At the PBE0 level, Hf2 Mg1 O6 Sr1 (R3, #146) shows a net magnetic moment μ of 0.00 Bohr magnetons per atom.
At the hybrid DFT (HSE06) level, Fe1 K2 S4 V1 (P4_222, #93) shows a net magnetic moment μ of 0.00 Bohr magnetons per atom.
According to DFT (r2SCAN), Mn1 N1 Zr3 (Pm-3m, #221) has an enthalpy of formation of -0.81 eV/atom.
According to r2SCAN+rVV10, Ba1 Bi1 Na1 (P-62m, #189) has a crystal density of 5.61 g cm⁻³, a formation energy ΔEcp relative to the most competing phases of -80 meV atom⁻¹ and a cohesive energy of the solid of 2.94 eV/atom.
At the hybrid DFT (HSE06) level, Ra3Ho4O9 (R32) (remark: 4f levels left out) shows a calculated minimum vertical gap between the valence and conduction bands of 4.41 eV.
At the DFT (r2SCAN) level, Ir3InGaS2 (R-3m) shows a crystal density of 11.35 g cm⁻³, a formation energy ΔEcp relative to the most competing phases of 107 meV atom⁻¹, a cohesive energy of the solid of 5.00 eV/atom and an electronic density of states at the Fermi level N(EF) of 0.63 per eV per atom.
At the a fit to the RPA's screening (on r2SCAN's bands) level, SrAg2SiS4 (I-42m) shows a range-separation parameter μ of 1.29 Å⁻¹.
According to DFT (r2SCAN), SrHgO2 (C2/c) has an enthalpy of formation of -1.83 eV/atom.
According to HSEsol, Br4 In4 Sn1 Te1 (Immm, #71) has an enthalpy of formation of -0.59 eV/atom.
At the an optimally tuned hybrid (PBE-based, with a spin-orbit correction) level, As1 Rb1 (P2_12_12_1, #19) shows a calculated smallest vertical gap minus fundamental gap at the optimally tuned hybrid level of 0.00 eV.
At the r2SCAN+U level, Mn9O8F2 (Amm2) shows an atomic volume of 13.2 Å3/atom.
At the PBEsol against the same mixture level, CaSe·2H2O (P4mm, #99) (compare: mixture) shows a formation energy with respect to competing phases (PBEsol) of 53 meV atom⁻¹.
According to diffusion Monte Carlo on cohesion (with LDA's fixed nodes), lithium zirconium chloride (Li2ZrCl6) (R-3, #148) has a DMC cohesive energy of 4.03 eV/atom.
According to PBEsol+U+V, mixed-valence perovskite CsAuCl3 (element: Au) has a mean U_LR of 6.44 eV, an average metal–ligand intersite Hubbard V from linear response of 0.06 eV and a d-state share of the valence band edge calculated with PBEsol+U+V of 41 %.
According to r2SCAN+U, iron(II) molybdate (FeMoO4) (Cmcm, #63) has a net magnetic moment μ of 0.00 Bohr magnetons per atom.
At the r2SCAN+rVV10 level, Li2(OH)I (Pnma) shows a net magnetic moment μ of 0.00 Bohr magnetons per atom.
According to PBEsol+DMFT at 600 K, paramagnetic, MnBO3 (R-3) (double counting: following, kelvin: 600) has a DMFT long-time local moment along one axis in the paramagnetic state, maximum over sites of 4.8 μ_B and a largest unscreened (instantaneous) local moment along one axis within DMFT of 4.84 μ_B.
At the DFT (r2SCAN) level, Eu2H2ICl (P4/nmm) shows a calculated Eg of 0.00 eV.
According to DFT-PBE, Ba1 Mo2 Nd1 O6 (P4/mmm, #123) has an enthalpy of formation of -2.33 eV/atom.
According to PBE+U, Tl2NiMnCl6 (P4/mmm) has a net magnetic moment μ of 0.00 Bohr magnetons per atom.
According to r2SCAN+U, Ba2Ni2O5 (P3m1) has a net magnetic moment μ of 0.11 Bohr magnetons per atom.
At the DFT (r2SCAN) level, hexagonal zirconium monoxide shows an enthalpy of formation of -2.90 eV/atom.
According to r2SCAN+U, Fe1 Li1 O6 Si2 (Cc, #9) has a net magnetic moment μ of 0.00 Bohr magnetons per atom.
According to hybrid DFT (HSE06), Be1 F6 Li2 Sr1 (P1, #1) has a calculated minimum vertical gap between the valence and conduction bands of 9.16 eV, a crystal density of 3.07 g cm⁻³ and a formation energy ΔEcp relative to the most competing phases of 64 meV atom⁻¹.
At the DFT-PBE level, Ga2Zr3N4 (R-3m) shows a crystal density of 6.80 g cm⁻³, a formation energy ΔEcp relative to the most competing phases of 242 meV atom⁻¹, a cohesive energy of the solid of 6.01 eV/atom and an electronic density of states at the Fermi level N(EF) of 0.37 per eV per atom.
According to DFT (r2SCAN), Ge1 Li3 O4 Rb1 (P-1, #2) has an atomic volume of 11.7 Å3/atom.
At the DFT (r2SCAN) level, P1 Re1 (P2_13, #198) shows a bulk modulus of 204 GPa.
According to hybrid DFT (HSE06), samarium oxide (Sm2O3) (R-3, #148) (remark: 4f levels left out) has a calculated minimum vertical gap between the valence and conduction bands of 5.43 eV. Experimentally, Sm2O3 (cubic, Ia-3) has a band gap of 5.0 eV.
At the r2SCAN+rVV10 level, vanadium monosulfide (VS) (P6_3/mmc, #194) shows a crystal density of 4.46 g cm⁻³, a formation energy ΔEcp relative to the most competing phases of -100 meV atom⁻¹ and a cohesive energy of the solid of 5.34 eV/atom. Experimentally, it has a density of 4.89 g/cm³ (hexagonal, theoretical density).
According to r2SCAN+U, yttrium chromite (YCrO3) (Pnma, #62) has a net magnetic moment μ of 0.00 Bohr magnetons per atom.
At the hybrid DFT (HSE06) level, Be1 H4 Na2 (Fddd, #70) shows a calculated minimum vertical gap between the valence and conduction bands of 6.12 eV.
At the diffusion Monte Carlo on cohesion (with LDA's fixed nodes) level, 3R-zirconium dichloride (R3m, #160) shows a DMC cohesive energy of 4.84 eV/atom.